Calculated properties

Formula & Symmetry & System & Functional & Remark & Result \\
\hline
hexagonal Ba₇Cl₂F₁₂ & P6̄ & CB electrons & r2SCAN+SOC & - & max. power factor/τ (T = 300 K) 3.5 ×10¹⁰ W/(m K² s); max. power factor/τ (T = 600 K) 9.2 ×10¹⁰ W/(m K² s); max. power factor/τ (T = 900 K) 14 ×10¹⁰ W/(m K² s) \\
triclinic SrSb₂F₁₂ & P1̄ & CB electrons & HSE06+SOC & - & max. power factor/τ (T = 300 K) 3.5 ×10¹⁰ W/(m K² s); max. power factor/τ (T = 600 K) 9.5 ×10¹⁰ W/(m K² s); max. power factor/τ (T = 900 K) 16 ×10¹⁰ W/(m K² s) \\
cubic rubidium closo-dodecaborate & Fm3̄ & CB electrons & r2SCAN+SOC & - & max. power factor/τ (T = 300 K) 3.1 ×10¹⁰ W/(m K² s); max. power factor/τ (T = 600 K) 8.4 ×10¹⁰ W/(m K² s); max. power factor/τ (T = 900 K) 15 ×10¹⁰ W/(m K² s) \\
Be2Ge2AsP3 & C2 & holes & r2SCAN+SOC & The undoped crystal's own electrons and holes change the coefficient by 10 μV/K or more up to 10¹⁸ per cm³ at 900 K, and the second set's often at heavier doping and lower temperature too. Those values hang on the gap, and on giving electrons and holes the same relaxation time. r2SCAN usually makes a gap too narrow. HSE06 gives these bands a gap of 1.44 eV & max. power factor/τ (T = 300 K) 12 ×10¹⁰ W/(m K² s); max. power factor/τ (T = 600 K) 38 ×10¹⁰ W/(m K² s); max. power factor/τ (T = 900 K) 70 ×10¹⁰ W/(m K² s) \\
ZrGeO4 & I41/a & electrons & HSE06+SOC & - & max. power factor/τ (T = 300 K) 23 ×10¹⁰ W/(m K² s); max. power factor/τ (T = 600 K) 43 ×10¹⁰ W/(m K² s); max. power factor/τ (T = 900 K) 51 ×10¹⁰ W/(m K² s) \\
BeZnGe2As4 & I-42m & holes & r2SCAN+SOC & The undoped crystal's own electrons and holes change the coefficient by 10 μV/K or more up to 10¹⁹ per cm³ at 300 K, up to 10²⁰ at 600 K and up to 10²⁰ at 900 K, and the second set's often at heavier doping and lower temperature too. Those values, of which some even have their sign reversed, hang on the gap, and on giving electrons and holes the same relaxation time. r2SCAN can close a real gap. HSE06 gives these bands a gap of 0.37 eV & maximum S²σ/τ at 300 K for abs(S) ≥ 100 μV/K 6.3 ×10¹⁰ W/(m K² s); maximum S²σ/τ at 600 K for abs(S) ≥ 100 μV/K 28 ×10¹⁰ W/(m K² s) \\
B2 strontium monosulfide & - & CB electrons & HSE06+SOC & - & maximum S²σ/τ at 300 K for abs(S) ≥ 100 μV/K 10 ×10¹⁰ W/(m K² s) \\
bismutocolumbite (bismuth orthoniobate) & - & CB electrons & HSE06+SOC & - & max. power factor/τ (T = 300 K) 16 ×10¹⁰ W/(m K² s); max. power factor/τ (T = 600 K) 27 ×10¹⁰ W/(m K² s); max. power factor/τ (T = 900 K) 30 ×10¹⁰ W/(m K² s) \\
LaTiO2N & I212121 & holes & HSE06+SOC & - & max. power factor/τ (T = 300 K) 15 ×10¹⁰ W/(m K² s); max. power factor/τ (T = 600 K) 29 ×10¹⁰ W/(m K² s); max. power factor/τ (T = 900 K) 42 ×10¹⁰ W/(m K² s) \\
orthorhombic cobalt arsenide sulfide & Pmn2₁ & positive charge carriers (holes) & r2SCAN+SOC & The undoped crystal's own electrons and holes change the coefficient by 10 μV/K or more up to 10¹⁹ per cm³ at 300 K, up to 10²⁰ at 600 K and up to 10²⁰ at 900 K, and the second set's often at heavier doping and lower temperature too. Those values hang on the gap, and on giving electrons and holes the same relaxation time. r2SCAN usually makes a gap too narrow. HSE06 gives these bands a gap of 0.78 eV & max. power factor/τ (T = 300 K) 5.2 ×10¹⁰ W/(m K² s); max. power factor/τ (T = 600 K) 12 ×10¹⁰ W/(m K² s); max. power factor/τ (T = 900 K) 17 ×10¹⁰ W/(m K² s) \\
tetragonal ordered HgSn₀.₅Si₀.₅P₂ & I4̄ & CB electrons & r2SCAN+SOC & The undoped crystal's own electrons and holes change the coefficient by 10 μV/K or more up to 10¹⁸ per cm³ at 900 K, and the second set's often at heavier doping and lower temperature too. Those values hang on the gap, and on giving electrons and holes the same relaxation time. r2SCAN usually makes a gap too narrow. HSE06 gives these bands a gap of 1.17 eV & maximum S²σ/τ at 300 K for abs(S) ≥ 100 μV/K 1.0 ×10¹⁰ W/(m K² s); maximum S²σ/τ at 600 K for abs(S) ≥ 100 μV/K 12 ×10¹⁰ W/(m K² s) \\
monoclinic K₃CaHP₂O₈ & C2/m & positive charge carriers (holes) & HSE06+SOC & - & max. power factor/τ (T = 300 K) 8.5 ×10¹⁰ W/(m K² s); max. power factor/τ (T = 600 K) 18 ×10¹⁰ W/(m K² s); max. power factor/τ (T = 900 K) 22 ×10¹⁰ W/(m K² s) \\
orthorhombic CuSi₂P₃ & Imm2 & positive charge carriers (holes) & HSE06+SOC & - & max. power factor/τ (T = 300 K) 8.3 ×10¹⁰ W/(m K² s); max. power factor/τ (T = 600 K) 22 ×10¹⁰ W/(m K² s); max. power factor/τ (T = 900 K) 33 ×10¹⁰ W/(m K² s) \\
tetragonal BiAl₂S₄ & P4/nnc & CB electrons & HSE06+SOC & - & max. power factor/τ (T = 300 K) 5.9 ×10¹⁰ W/(m K² s); max. power factor/τ (T = 600 K) 7.2 ×10¹⁰ W/(m K² s); max. power factor/τ (T = 900 K) 6.2 ×10¹⁰ W/(m K² s) \\
monoclinic BiInS₂ & C2/m & positive charge carriers (holes) & r2SCAN+SOC & The undoped crystal's own electrons and holes change the coefficient by 10 μV/K or more up to 10²⁰ per cm³ at 300 K, up to 10²⁰ at 600 K and up to 10²⁰ at 900 K, and the second set's often at heavier doping and lower temperature too. Those values hang on the overlap, and on giving electrons and holes the same relaxation time. r2SCAN can close a real gap. HSE06 gives these bands no gap & max. power factor/τ (T = 300 K) 1.5 ×10¹⁰ W/(m K² s); max. power factor/τ (T = 600 K) 4.1 ×10¹⁰ W/(m K² s); max. power factor/τ (T = 900 K) 5.6 ×10¹⁰ W/(m K² s) \\
trigonal RbLiCrO₄ & P31c & CB electrons & HSE06+SOC & The electrons are so heavy that they may hop rather than move in bands, which the calculation assumes & max. power factor/τ (T = 300 K) 12 ×10¹⁰ W/(m K² s); max. power factor/τ (T = 600 K) 12 ×10¹⁰ W/(m K² s); max. power factor/τ (T = 900 K) 9.9 ×10¹⁰ W/(m K² s) \\
PbC12N4H10Cl2 & P-1 & electrons & HSE06+SOC & - & max. power factor/τ (T = 300 K) 6.9 ×10¹⁰ W/(m K² s); max. power factor/τ (T = 600 K) 8.1 ×10¹⁰ W/(m K² s); max. power factor/τ (T = 900 K) 7.2 ×10¹⁰ W/(m K² s) \\
monoclinic barium thiocyanate & C2/c & CB electrons & r2SCAN+SOC & - & max. power factor/τ (T = 300 K) 19 ×10¹⁰ W/(m K² s); max. power factor/τ (T = 600 K) 29 ×10¹⁰ W/(m K² s); max. power factor/τ (T = 900 K) 36 ×10¹⁰ W/(m K² s) \\
orthorhombic Zn₂InTaN₄ & Pmn2₁ & positive charge carriers (holes) & r2SCAN+SOC & - & maximum S²σ/τ at 300 K for abs(S) ≥ 100 μV/K 7.2 ×10¹⁰ W/(m K² s) \\
tetragonal BaDy₂PdO₅ & P4/mbm & positive charge carriers (holes) & r2SCAN+SOC & - & max. power factor/τ (T = 300 K) 29 ×10¹⁰ W/(m K² s); max. power factor/τ (T = 600 K) 42 ×10¹⁰ W/(m K² s); max. power factor/τ (T = 900 K) 45 ×10¹⁰ W/(m K² s) \\
RbZn4(BO3)3 & P2/c & holes & r2SCAN+SOC & - & max. power factor/τ (T = 300 K) 16 ×10¹⁰ W/(m K² s); max. power factor/τ (T = 600 K) 19 ×10¹⁰ W/(m K² s); max. power factor/τ (T = 900 K) 19 ×10¹⁰ W/(m K² s) \\
rhombohedral SrBiO₃ & R3 & positive charge carriers (holes) & r2SCAN+SOC & The holes are so heavy that they may hop rather than move in bands, which the calculation assumes & max. power factor/τ (T = 300 K) 12 ×10¹⁰ W/(m K² s); max. power factor/τ (T = 600 K) 11 ×10¹⁰ W/(m K² s); max. power factor/τ (T = 900 K) 9.9 ×10¹⁰ W/(m K² s) \\
tetragonal BeAl₂SiN₄ & I4̄2m & CB electrons & HSE06+SOC & - & max. power factor/τ (T = 300 K) 5.6 ×10¹⁰ W/(m K² s); max. power factor/τ (T = 600 K) 19 ×10¹⁰ W/(m K² s); max. power factor/τ (T = 900 K) 37 ×10¹⁰ W/(m K² s) \\
HgZnS2 & P-4m2 & holes & r2SCAN+SOC & The undoped crystal's own electrons and holes change the coefficient by 10 μV/K or more up to 10¹⁸ per cm³ at 900 K, and the second set's often at heavier doping and lower temperature too. Those values hang on the gap, and on giving electrons and holes the same relaxation time. r2SCAN usually makes a gap too narrow. HSE06 gives these bands a gap of 1.54 eV & maximum S²σ/τ at 300 K for abs(S) ≥ 100 μV/K 8.4 ×10¹⁰ W/(m K² s) \\
orthorhombic Sr₂C₃ & Fdd2 & CB electrons & HSE06+SOC & - & max. power factor/τ (T = 300 K) 17 ×10¹⁰ W/(m K² s); max. power factor/τ (T = 600 K) 33 ×10¹⁰ W/(m K² s); max. power factor/τ (T = 900 K) 48 ×10¹⁰ W/(m K² s) \\
cubic Li₂ZnSn & Fm3̄m & positive charge carriers (holes) & r2SCAN+SOC & The undoped crystal's own electrons and holes change the coefficient by 10 μV/K or more up to 10²¹ per cm³ at 300 K, up to 10²¹ at 600 K and up to 10²¹ at 900 K, and the second set's often at heavier doping and lower temperature too. Those values hang on the overlap, and on giving electrons and holes the same relaxation time. r2SCAN can close a real gap. HSE06 gives these bands no gap & max. power factor/τ (T = 300 K) 1.1 ×10¹⁰ W/(m K² s); max. power factor/τ (T = 600 K) 3.0 ×10¹⁰ W/(m K² s); max. power factor/τ (T = 900 K) 5.3 ×10¹⁰ W/(m K² s) \\
tetragonal MgCuAs & P4/nmm & CB electrons & HSE06+SOC & - & maximum S²σ/τ at 600 K for abs(S) ≥ 100 μV/K 18 ×10¹⁰ W/(m K² s); maximum S²σ/τ at 900 K for abs(S) ≥ 100 μV/K 42 ×10¹⁰ W/(m K² s) \\
monoclinic K₂Sn₂S₅ & C2/c & CB electrons & HSE06+SOC & - & max. power factor/τ (T = 300 K) 11 ×10¹⁰ W/(m K² s); max. power factor/τ (T = 600 K) 27 ×10¹⁰ W/(m K² s); max. power factor/τ (T = 900 K) 40 ×10¹⁰ W/(m K² s) \\
Fe2VAl & Fm-3m & holes & r2SCAN+SOC & The undoped crystal's own electrons and holes change the coefficient by 10 μV/K or more up to 10¹⁹ per cm³ at 300 K, up to 10²⁰ at 600 K and up to 10²⁰ at 900 K, and the second set's often at heavier doping and lower temperature too. Those values, of which some even have their sign reversed, hang on the gap, and on giving electrons and holes the same relaxation time & max. power factor/τ (T = 300 K) 10 ×10¹⁰ W/(m K² s); max. power factor/τ (T = 600 K) 37 ×10¹⁰ W/(m K² s); max. power factor/τ (T = 900 K) 68 ×10¹⁰ W/(m K² s) \\
rhombohedral carbon & R3̄m & CB electrons & HSE06+SOC & - & max. power factor/τ (T = 300 K) 7.3 ×10¹⁰ W/(m K² s); max. power factor/τ (T = 600 K) 13 ×10¹⁰ W/(m K² s); max. power factor/τ (T = 900 K) 23 ×10¹⁰ W/(m K² s) \\
monoclinic Ca₃HfZr₂N₆ & C2/m & positive charge carriers (holes) & r2SCAN+SOC & The undoped crystal's own electrons and holes change the coefficient by 10 μV/K or more up to 10¹⁸ per cm³ at 900 K, and the second set's often at heavier doping and lower temperature too. Those values hang on the gap, and on giving electrons and holes the same relaxation time. r2SCAN usually makes a gap too narrow. HSE06 gives these bands a gap of 1.38 eV & max. power factor/τ (T = 300 K) 5.9 ×10¹⁰ W/(m K² s); max. power factor/τ (T = 600 K) 18 ×10¹⁰ W/(m K² s); max. power factor/τ (T = 900 K) 40 ×10¹⁰ W/(m K² s) \\
orthorhombic AuInGeS₃ & Cmcm & CB electrons & HSE06+SOC & - & maximum S²σ/τ at 300 K for abs(S) ≥ 100 μV/K 5.3 ×10¹⁰ W/(m K² s); maximum S²σ/τ at 600 K for abs(S) ≥ 100 μV/K 19 ×10¹⁰ W/(m K² s) \\